Simulation summary

Task: estimate the r²SCAN ΔSCF on r²SCAN+rVV10 geometries result for an I atom (bonded to Si and Co of the surface; one of 2 alike) of reacted SiI4 (split into I2Si (on Co and Si) and 2 × I (on Co and Si)) on CoSi2(111) without adsorbates, its outer trilayer consisting of one Co plane between two Si planes (adsorbate coverage of 0.91 per nm²) (remark: its lab check passed, but had no case like this; other products may be lower).
Answer: BE(I 3d5/2) relative to the Fermi edge with single-line experimental calibration 619.51 eV

Q: What does r²SCAN-D4/SMD//B3LYP-D4 give for the HOCl + GeH3(GeH3) reaction yielding HCl + GeH3(OGeH3) in water (1 M undissociated species in pure water, implicit solvent only) (remark: checked against only a few measurements)?
A: The reaction free energy at 25 °C is -257.6 kJ/mol.

Task: estimate the rev-vdW-DF2 result for CH3CH(CH3)NC(CH3)NC(CH3)CH3 adsorbed on Al-terminated NiAl(100) (remark: this method missed its lab check).
Answer: energy of adsorption (negative = exothermic) -3.55 eV and E_form (ref. CH4(g), NH3(g), H2(g)) 4.34 eV

Task: estimate the G0W0@ωB97X-D3(BJ)//ωB97X-D3(BJ) result for gaseous GaCl(NH2) (name: amidochlorogallium) (remark: not checked against measurements).
Answer: ionization energy of occupied level 7, counted from the highest, degenerate levels grouped 15.2 eV, ionization energy of occupied level 8, counted from the highest, degenerate levels grouped 15.8 eV, ionization energy of occupied level 9, counted from the highest, degenerate levels grouped 16.8 eV, ionization energy of occupied level 10, counted from the highest, degenerate levels grouped 24.5 eV, ionization energy of occupied level 11, counted from the highest, degenerate levels grouped 26.0 eV and ionization energy of occupied level 12, counted from the highest, degenerate levels grouped 26.8 eV

Task: estimate the r²SCAN ΔSCF on r²SCAN+rVV10 geometries result for an O atom (in CH5O3Si; bonded to O and Si) of the adsorbed product of the step O-SiH2Me* + O3 → O-SiHMe(OOOH)* (earlier: SiH3Me binds at O-H and loses H as H2) on (101) surface of α-cristobalite SiO2 with a single-silanol density of 4.9 nm⁻² (adsorbate coverage of 0.61 per nm²) (remark: its lab check passed, but had no case like this; the product may have lower forms).
Answer: O 1s binding energy (referenced to the vacuum level of the adsorbate-free surface, calibrated to one measured line) 538.60 eV, O 1s relative binding energy (substrate line set to zero) 0.62 eV, initial-state component of the O 1s binding energy shift with respect to the substrate line 0.96 eV and final-state contribution to the O 1s core-level shift relative to the substrate peak -0.34 eV

Q: What does optB86b-vdW on r²SCAN geometries give for an interstitial vanadium atom in Ta2AlC (No. 194) (remark: not checked against measurements)?
A: The E_sol(V) vs. bulk V is 2.46 eV.

Task: estimate the DD-PBE0 on HSE06 geometries result for the complex formed by Y replacing Al and La replacing Al (Y(Al)–La(Al)) in α-Al2O3 (charge +2, spin 1, about C1 symmetry, nucleus: La with 10 O at 2.14 to 2.97 Å, part of the defect, 4.21 Å from the atom with the most spin).
Answer: ∫(ρ↑ − ρ↓) dV over the atom's Voronoi cell 0.043 electrons

Q: What does r²SCAN give for diffusion of the pair of substitutional Mn and a vacancy on Si sites along the (131) twin boundary in C54 TiSi2 (with a the shortest axis and c the longest) (remark: not checked against measurements)?
A: The defect formation energy at the boundary minus that of the same defect in bulk TiSi2 is -1.77 eV.

Q: What does PBEsol ΔSCF on r²SCAN+rVV10 geometries give for an N atom (in C9H17N2Zr; bonded to 2 C and Zr; N-C 1.45 Å, N-Zr 2.10 Å) of the adsorbed product of the step O-H* + ZrCp(NMe2)3 → O-Zr(C5H5)(NMe2)2* + HNMe2 on HfO2(-111) (monoclinic, hydroxylated, 2.3 terminal OH + 2.3 bridging OH + 2.3 H2O per nm²) (adsorbate coverage of 0.76 per nm²) (remark: not checked against measurements; the product may have lower forms)?
A: The N 1s core-level shift (CLS) vs. gas-phase CpZr(NMe2)3 N bonded to 2 C and Zr, mean of 3 alike atoms is -0.83 eV.

Task: estimate the HSE06 on r²SCAN geometries result for a Ga atom (bonded to 5 O; 3.25 Å from the defect) at interstitial H (charge +1; as a hydroxyl; nearest metals Ga at 2.5 Å, Ga at 2.5 Å, Ga at 2.8 Å, Ga at 2.9 Å and Ga at 3.2 Å) in Ga2O3 with an amorphous structure (remark: such values missed their lab check; a learned potential made the glass; includes a lasting rearrangement of the glass).
Answer: gallium-71 quadrupolar coupling C_Q -9.5 MHz

Task: estimate the r²SCAN result for a Zn atom (bonded to 4 O; 3.74 Å from the defect) at an O vacancy holding one H (charge -1; as H on metal; the missing O was bonded to 1 Ga and 2 Zn; nearest metals Ga at 1.8 Å, Zn at 1.9 Å, Zn at 2.5 Å, Ga at 2.9 Å and Zn at 3.4 Å) in a-In–Ga–Zn–O with cation ratio In:Ga:Zn = 1:3:6 (remark: such values missed their lab check; a learned potential made the glass; it may ionize in a larger cell; metals trap two of the electrons, and in HSE06 such forms are almost never as stable as charge +1).
Answer: ⁶⁷Zn quadrupole coupling constant (C_Q) -25.6 MHz and η (EFG) 0.73

Task: estimate the r²SCAN-D4//rev-vdW-DF2 result for solid K4(OSiMe3)4 (molecular crystal, SG F-43c, 2 f.u./primitive cell) (remark: the same calculation in rev-vdW-DF2 missed its lab check on differences between like compounds; melting and decomposition are ignored; this method overstates metal-organics' vapor pressures, on average over tenfold).
Answer: vapour pressure at 25 °C expressed as log₁₀(p/Pa) -8.1, vapour pressure at 175 °C expressed as log₁₀(p/Pa) 1.8, vapour pressure at 225 °C expressed as log₁₀(p/Pa) 3.8, vapour pressure at 275 °C expressed as log₁₀(p/Pa) 5.4 and sublimation point at 1 Torr 455 K

Task: estimate the harmonic transition-state theory on optB88-vdW//rev-vdW-DF2 result for O2* dissociation to 2 O* on acac/Ir(211) at 1.6 acac/nm² (1.82 nm² cell, acac: acetylacetonate) (remark: the same calculation in rev-vdW-DF2 missed its lab check on clean surfaces' barriers; the layer has a lower arrangement that the search missed; the search may have missed a lower arrangement of the layer; no saddle was found on the path; may be too fast, as any rise to the separated fragments isn't counted).
Answer: log10 of the reverse rate constant in s⁻¹ at 300 °C, per site at unit coverages -9.8

Q: What does HISS give for the complex formed by a vacant Ga site and Te replacing As (Va(Ga)–Te(As)) in ZB GaAs (total magnetization (μB): 2 for q = 0, 1 for q = -1) (remark: such values missed their lab check)?
A: The E(q = 0, R_eq of q = -1) − E(q = 0, R_eq of q = 0) is 0.16 eV, the dimensionless Huang–Rhys coupling constant S for the defect relaxing in charge state 0 from its charge -1 geometry is 22, the ħω_eff, charge state q = 0, along the 0/-1 configuration coordinate is 7 meV, the E(q = -1, R_eq of q = 0) − E(q = -1, R_eq of q = -1) is 0.28 eV, the dimensionless Huang–Rhys coupling constant S for the defect relaxing in charge state -1 from its charge 0 geometry is 20 and the ħω_eff, charge state q = -1, along the 0/-1 configuration coordinate is 14 meV.

Task: estimate the r²SCAN result for an O atom (bonded to 1 In and 2 Ga; 3.51 Å from the defect) at interstitial H (charge +1; as a hydroxyl; nearest metals Zn at 2.4 Å, In at 2.7 Å, In at 2.8 Å, Zn at 2.9 Å and Ga at 3.2 Å) in a-In–Ga–Zn–O with cation ratio In:Ga:Zn = 1:4:1 (remark: not checked against measurements; a learned potential made the glass; without the cell's charged background, about 0.2 eV higher per unit of positive charge; with the core hole its sign may differ).
Answer: O 1s binding energy shift without final-state effects, relative to the O average in the defect-free film 0.09 eV and change in the atom's initial-state O 1s binding energy on introducing the defect 0.23 eV

Task: estimate the LAK ΔSCF on r²SCAN geometries result for amorphous GaZnO_x (Ga/Zn = 2/1) (defect-free, melt-quenched sample 3) (remark: such values missed their lab check; a learned potential made the glass).
Answer: change in the mean core-level separation E_b(O 1s) − E_b(Ga 2p) compared with the β-Ga2O3 crystal -0.07 eV and avg. O 1s − Zn 2p BE separation shift (sample minus ZnO crystal) -0.12 eV

Q: What does RPBE on rescaled r²SCAN geometries give for a free-standing 0.71 nm thick (111) film of Au (Fm-3m) (3 atomic layers, with 6.8 H atoms/nm² adsorbed in an ordered layer on the top face, 300 K, current along [1-21]) (remark: not checked against measurements)?
A: The ballistic conductance per unit width G/W is 6.11 G₀/nm, the Sharvin conductance per unit area is 0.651 ×10¹⁵ S/m², the area-normalized ballistic conductance relative to bulk is 0.779, the σ/σ_bulk in the constant relaxation time approximation with τ = τ_bulk is 0.586 and the ballistic conductance relative to the clean film along the same crystal direction is 0.751.

Q: What does HSE give for interstitial oxygen near the interface of amorphous Al2O3 on (-201) β-Ga2O3 (0.7 Å into the β-Ga2O3 from interface 1, bonded to 3 Ga at charge +1, bonded to 3 Ga at charge -2) (remark: one site in one model; shallow levels aren't counted; the defect moves or rebonds away from this site; its depth differs with its charge)?
A: The thermodynamically stable charge state with Fermi level at the valence band edge of β-Ga2O3 is 1 e and the equilibrium charge state for E_F at E_C of β-Ga2O3 is -2 e.

Task: estimate the RPBE result for diffusion of nitrogen along the Σ5 (210)[001] symmetrical tilt grain boundary in body-centered cubic tungsten (remark: the same calculation in r2SCAN missed its lab check).
Answer: ΔE for moving the solute from its most stable bulk W site to the segregation site (negative = downhill) -2.76 eV

Q: What does r²SCAN+rVV10 give for the reaction Mg-O + NH3 → Mg-NH2 + H-O of one molecule with one Mg-O bond in amorphous-phase CaMgSi2O6 (one 1.99 Å bond picked as representative, attacked Mg with 5 O and leaving O with 1 Si + 1 Mg + 1 Ca at 101°/114° to the bond) (remark: this method missed its lab check on reaction energies; a learned potential made the glass; other bonds change too; the search is unsure in glasses with a metal; the product is barely a minimum)?
A: The Gibbs free energy of reaction at 25 °C with each gas at 1 bar is 2.36 eV, the Gibbs free energy of reaction at 400 °C with each gas at 1 bar is 2.99 eV and the Gibbs free energy of reaction at 900 °C with each gas at 1 bar is 3.77 eV.

Task: estimate the DD-PBE0 on HSE06 geometries result for the complex formed by Ga replacing Ti and Al replacing Ti (Ga(Ti)–Al(Ti)) in rutile TiO2 (No. 136) (charge -1, spin 1/2, about C1 symmetry, nucleus: Ga with 6 O at 1.94 to 2.06 Å, part of the defect, 2.06 Å from the atom with the most spin) (remark: this charge is never the stable one).
Answer: nuclear quadrupole coupling constant (NQCC) of gallium-69 -9.17 MHz and ∫(ρ↑ − ρ↓) dV over the atom's Voronoi cell -0.006 electrons

Q: What does r²SCAN+rVV10 give for the Ba5Ti4O13 member of the Ruddlesden-Popper homologous series (stress-free, space group Fmm2, the ideal Ruddlesden-Popper cell's axes a ≤ b) (remark: not checked against measurements)?
A: The mean angle subtended at a shared anion by adjacent octahedral cations is 173.8 ° and the max(abs(α − 90°), abs(β − 90°), abs(γ − 90°)) is 0.2 °.

Q: What does RPBE ΔSCF on r²SCAN+rVV10 geometries give for a C atom (bonded to 2 H, N and C; one of 2 alike) of intact adsorbed ethylenediamine on bare Cu(111) slab (adsorbate coverage of 1.14 per nm²) (remark: not checked against measurements; the hole is probably overscreened in this small cell)?
A: The core-level C 1s binding-energy shift (relative to C bonded to 2 H, N and C in gaseous ethylenediamine, after adding the adsorbate-free surface's work function) is 0.06 eV.

Q: What does LAK on r²SCAN geometries give for a Zn atom (bonded to 3 O; to 4 O without the defect; 2.55 Å from the defect) at an O vacancy holding one H (charge +1; as H on metal; the missing O was bonded to 1 In, 1 Ga and 2 Zn; nearest metals Ga at 1.9 Å, Zn at 2.3 Å, In at 2.5 Å, Zn at 2.6 Å and Ga at 3.2 Å) in a-In–Ga–Zn–O with cation ratio In:Ga:Zn = 3:2:1 (remark: such values missed their lab check; a learned potential made the glass; includes a lasting rearrangement of the glass)?
A: The ⁶⁷Zn quadrupole coupling constant (C_Q) is 55.2 MHz.

Task: estimate the rev-vdW-DF2//r²SCAN+rVV10 result for the reaction B2H6(g) → BH3* + BH3* (dissociative adsorption; the two halves go to opposite ends of two neighbouring dimers) at whichever two nearby dimer atoms give the lowest path (bare Si and bare Si) on adsorbate-free Si(001)-(2×1) (lateral cell area of 2.36 nm²) (remark: not checked against measurements).
Answer: overall reaction energy, from the separated reactants to the product -1.20 eV

Q: What does rev-vdW-DF2 give for Al(CH3)2 adsorbed on the mixed aluminum/rhodium-terminated (110) face of RhAl already covered with 8.9 carbon atoms per square nanometer (lateral cell area: 1.01 nm²) (remark: the surface itself rearranges; the layer rearranges into a lower form than its reference; the layer has a lower arrangement that the search missed; may include a further rebuilding of the surface; the layer is metastable)?
A: The shortest adsorbate-to-substrate Al–Rh bond distance is 2.59 angstrom, the shortest adsorbate-surface Al-Al bond length is 2.86 angstrom, the shortest adsorbate-to-substrate C–Al bond distance is 2.06 angstrom, the maximum Al-C bond length within the adsorbate is 2.30 angstrom and the maximum C-H bond length within the adsorbate is 1.11 angstrom.

Task: estimate the HSE06 on r²SCAN geometries result for an excess Co atom in non-crystalline ZnSnO3 (in charge state +2, mean value across supercells) (remark: not checked against measurements; a learned potential made the glass; charge or spin leaves the guest in some cells; an electronic state is unsure).
Answer: overall barrier to travel 10 Å from the most stable position 1.79 eV

Task: estimate the HSE result for interstitial H near the HfO2/GaN(0001) interface (0.1 Å from interface 2 toward the GaN bulk, N-polar GaN(000-1) in contact with HfO2, +1 charge state bonded to 1 N, -1 charge state bonded to 2 Hf) (remark: one site in one model; shallow levels aren't counted).
Answer: thermodynamically stable charge state for E_F at the GaN valence band maximum 1 e and stable charge state at the CBM of GaN -1 e

Task: estimate the HISS result for oxygen vacancy near the a-ZrO2/a-Al2O3 interface (0.6 Å into the amorphous ZrO2 from interface 1, total charge 0, reaction: the O vacancy + H2 → 2 H on its cations) (remark: one path at one site in one model; the H2 is bound to the site; an end point may not be fully relaxed; the start is hardly a minimum; not checked against measurements).
Answer: E_FS − E_IS -1.29 eV

Task: estimate the DD-r²SCAN result for the complex formed by a vacant Al site and Ca replacing Al (Va(Al)–Ca(Al)) in w-AlN (total magnetization (μB): 1 for q = +1, 0 for q = 0) (remark: the same atoms are lower as another defect).
Answer: charge-state transition level (+1/0) referenced to the VBM 1.94 eV and charge-state transition level (+1/0) under the CBM 4.71 eV

Q: What does PBEsol ΔSCF on HSE06 geometries give for an Al atom (bonded to 1 F at 1.71 Å and 4 O at 1.82 to 2.05 Å; bonded to the added F; 2.2 Å into the amorphous Al2O3 from the interface) at an As dangling bond (backed by one As, one Ga and one In) with added F (charge -1; spin moment 1 μB; 0.2 Å into the In0.5Ga0.5As from the interface) in a stack of Al2O3/In0.5Ga0.5As(001) stack (As-terminated substrate) (remark: atoms' shifts narrowly missed their lab check; one small model of the interface; the alloy is an ordered stand-in; the mean of any spin-split line; the passivant doesn't stay bonded at the defect; the defect has rebonded away from its first site; the frozen core made Al's shifts 12% off in test molecules)?
A: The Al 2p chemical shift relative to the same atom in the absence of the defect is -0.88 eV.

Task: estimate the LAK with a full core hole on r²SCAN geometries result for an O atom (neighbours Ga at 1.82 Å (which has 4 O), Ga at 1.93 Å (5 O), In at 2.19 Å (5 O), Zn at 2.31 Å (5 O); 2.58 Å from the defect) at an O vacancy (charge +2; the missing O was bonded to 2 In, 1 Ga and 1 Zn; nearest metals In at 2.3 Å, Zn at 2.3 Å, In at 2.9 Å, Ga at 2.9 Å and Ga at 3.4 Å) in a-In–Ga–Zn–O with cation ratio In:Ga:Zn = 2:3:1 (broadened by 1 eV, energy scale aligned to the experimental peak of ZnO) (remark: such values missed their lab check; a learned potential made the glass).
Answer: O K-edge onset energy (σ = 0.25 Mb) 532.24 eV, normalized first moment of the O K-edge XAS spectrum over 528–548 eV 538.98 eV, energy position of peak 1 of 2 in the O K-edge X-ray absorption near-edge structure 534.9 eV and O K-edge NEXAFS peak energy (2nd peak out of 2) 538.5 eV